First-principles data

- monoclinic GaAlInP2As (Cm): GGA-PBEsol mean atomic volume 22.7 Å³/atom